1. MgCdZnTe3 (P3m1), neutral zinc antisite on the cadmium site, 24-atom cell, from the pure elements: PET-OMAD-S (machine-learned potential) formation energy E_f -0.04 eV
2. HfTiSi4 (F222), (110) surface, 6.4 Å film: GGA-PBE specific surface energy 2.06 J m⁻²
3. MoSiC2 (P63mc), (11-20) facet, 6.2 Å film: GGA-PBE ⟨dNN⟩ 1.891 Å, distance between the top and bottom atomic planes of the slab 4.774 Å, shortest interatomic contact 1.816 Å
4. InAl2P2As (P3m1), selenium on the phosphorus site (next to 3 Al and 1 In), 12.5% Se: PBE0 (remark: doubtful) theoretical largest energy gap near the Fermi level 1.696 eV, net spin magnetic moment per cell 0.000 Bohr magnetons, highest spin magnetic moment among all atomic sites 0.000 Bohr magnetons
5. rhombohedral Sb (R-3m), neutral monovacancy, 32-atom cell, from the pure elements: GGA-PBE (remark: doubtful: it includes the strain energy of another functional's geometry) formation energy E_f 0.96 eV [expt.: Sb (rhombohedral, R-3m): vacancy formation energy 1.4 eV]
6. HfNi2Si2 (I4/mmm), (100) facet, 7.4 Å film: WC DOS within ~0.2 eV of EF 0.830 states/eV per atom
7. NbW (Cmmm): WC DOS within ~0.2 eV of EF 0.665 states/eV per atom, mean Fermi speed 7.107 10⁵ m/s
8. K2SiF6, (110) slab, about 12 Å thick, with H for the outermost F: r²SCAN electron affinity (EA) 0.54 eV
9. ReAg2Cl6 (R-3), nanosheet, 2 layers: GGA-PBE highest spin magnetic moment among all atomic sites 2.568 Bohr magnetons
10. HgMg4ZnS4Se2 (Cm), bismuth on the sulfur site (site 1 of 4), 1 in 8: GGA-PBE theoretical largest energy gap near the Fermi level 0.393 eV, theoretical energy gap between occupied and unoccupied states 0.080 eV
11. ordered AlP0.5As0.5 (R3m): GGA-PBEsol lowest zone-center optical phonon frequency (negative if imaginary) 85.48 cm⁻¹
12. Pt3Se4Te2 (P3m1): PBE+D3(BJ) DOS within ~0.4 eV of EF 0.317 states/eV per atom
13. SiS2 (P42/nmc): r2SCAN+D3(BJ) lattice parameter along the a axis 3.355 Å, lattice constant c 11.03 Å, ρ_calc 2.466 g/cm3, ⟨dNN⟩ 2.145 Å, average spacing between adjacent layers 5.515 Å [expt.: SiS2 (orthorhombic, Ibam): density 2.02 g/cm³]
14. chalcopyrite CuAlTe2, (110) facet, 4.3 Å film: revPBE electron affinity (EA) 3.25 eV
15. SrH2, (001) slab, about 14 Å thick, with Br for the outermost H: r2SCAN+D4 E_vac − E_VBM 6.20 eV
16. Na3Ta2SbO9 (P-3m1): DFT-LDA (remark: doubtful) hole effective mass (harmonic mean over directions) 1.473 m_0
17. K2AgInCl6 (Fm-3m): HSE theoretical E_gap 2.25 eV
18. PtS2 (P-3m1), nanosheet, 3 layers: r2SCAN+rVV10 E_vac − E_VBM 5.64 eV
19. ordered Sn0.5Ge0.5Te (Cm), (010) facet, 8.6 Å film: r²SCAN theoretical E_gap 0.61 eV
20. LaFe2P2, (101) film, about 7 Å thick (on the ordered crystal's own axes), with Bi for the outermost P: MS2 total magnetic moment per atom 0.72 Bohr magnetons per atom
21. ordered In0.5Ga0.5As (P3m1), (11-20) facet, 8.3 Å film: r²SCAN ⟨dNN⟩ 2.483 Å, distance between the top and bottom atomic planes of the slab 6.976 Å, shortest interatomic contact 2.410 Å
22. S (P3121), bromine substitutional, 1 in 27: GGA-PBE average nearest-neighbor distance at the 2-coordinate dopant site 2.543 Å, relative change in volume per atom 18.41 %
23. Heusler FeCo2Ge (Fm-3m), (110) facet, 8.0 Å film: GGA-PBE workfunction 4.74 eV
24. PtPdGeSi (Pmn21), (100) facet, 5.4 Å film: SCAN DOS within ~0.2 eV of EF 0.460 states/eV per atom
25. Cd2Zn3S3Se2 (R3m), (11-20) surface, 7.9 Å film: DFT-LDA ⟨dNN⟩ 2.321 Å, distance between the top and bottom atomic planes of the slab 6.981 Å, shortest interatomic contact 2.219 Å
26. In2GaAs2Sb (Cm), (010) facet, 6.4 Å film: r²SCAN ⟨dNN⟩ 2.556 Å, distance between the top and bottom atomic planes of the slab 5.076 Å, shortest interatomic contact 2.421 Å
27. TiPd2Zn (P4/mmm): GGA-PBEsol lattice parameter along the a axis 3.223 Å, lattice constant c 5.613 Å, ρ_calc 9.287 g/cm3, ⟨dNN⟩ 2.676 Å, shortest interatomic contact 2.675 Å
28. FeCo2Pt (Pmmm): GGA-PBEsol lattice parameter along the a axis 2.617 Å, b-axis length 3.511 Å, lattice constant c 5.202 Å
29. Si2CGe (P3m1), (11-20) facet, 5.1 Å film: WC specific surface energy 0.79 J m⁻²
30. NbW2Mo3 (Cmm2), (010) facet, 9.0 Å film: r²SCAN (remark: doubtful: it includes the strain energy of another functional's geometry) specific surface energy 3.09 J m⁻²
31. La3YO6 (P3m1), neutral oxygen-site vacancy (site 4 of 6), 30-atom cell: GGA-PBE theoretical largest energy gap near the Fermi level 2.877 eV, theoretical energy gap between occupied and unoccupied states 0.870 eV
32. ordered Sn0.5Si0.5O2 (Cmmm), (010) facet, 12.9 Å film: GGA-PBEsol specific surface energy 1.24 J m⁻²